DFT results

Q: What does DFT-LDA give for monoclinic Al2Se2S (Cm, #8) (remark: doubtful: it includes the strain energy of another functional's geometry)?
A: The energy relative to the composition-weighted average of Al2Se3 and Al2S3 in their P3m1 forms is 5.552 meV per atom.